First-principles data

formula	symmetry	case	functional	remark	result
ZrSiO4	I41/amd	vacancy of Zr, net spin 0 μB at charge -2 and 1 μB at charge -3	r²SCAN	a lower electronic state was found; one charge is never the lowest (negative U); one vibration describes it poorly; such values missed their lab check	mean number of phonons emitted (Huang–Rhys factor) on relaxing in charge state -2 from the charge -3 geometry 11; effective harmonic phonon energy of the q = -2 potential energy curve in the -2/-3 configuration coordinate diagram 89 meV; mean number of phonons emitted (Huang–Rhys factor) on relaxing in charge state -3 from the charge -2 geometry 100; effective harmonic phonon energy of the q = -3 potential energy curve in the -2/-3 configuration coordinate diagram 41 meV
anatase TiO2(001) with 5.5 HCl per nm² adsorbed on the clean surface	-	surface area of 1.28 nm² per cell	r2SCAN+rVV10	a rebuilt layer, which a real surface needn't reach; the starting surface has a lower form	HOMO level of the slab's upper half relative to vacuum -7.95 eV; conduction band minimum of the slab's upper half relative to vacuum -5.35 eV
Si(100)-(2×1) with F-saturated dimers (1 F on each dimer Si)	-	one impact of a neutral 5 eV Cl atom, incidence normal to the surface, impact site 0.1 Å from the uppermost Si atom, passing 0.59 Å from F sitting 1.5 Å above the top and 0.10 Å from Si sitting at the top, target at 0 K, depths relative to the host's topmost atom, positive down	r2SCAN molecular dynamics	one trajectory, not a mean	projectile kinetic energy Ek at time 90.1 fs 1.47 eV; projectile kinetic energy Ek at time 118 fs 0.78 eV; projectile kinetic energy Ek at time 197.8 fs 0.23 eV; projectile kinetic energy Ek at time 239.4 fs 0.50 eV; projectile kinetic energy Ek at time 279.4 fs 0.34 eV; projectile kinetic energy Ek at time 360.5 fs 0.24 eV
the reaction Cu(acac)2(g) + 4 Al(CH3)3(g) → CuAl2(s) + 2 Al(acac)(CH3)2(g) + 8 CH3(g)	-	acac: acetylacetonate	optB88-vdW//rev-vdW-DF2	this method missed its lab check, putting depositions too far uphill	electronic energy change of the reaction, ΔE 8.60 eV; free energy of reaction, ΔGr, at 200 °C and a partial pressure of 1 bar for each gas 5.03 eV; free energy of reaction, ΔGr, at 300 °C and a partial pressure of 1 bar for each gas 4.42 eV; free energy of reaction, ΔGr, at 400 °C and a partial pressure of 1 bar for each gas 3.81 eV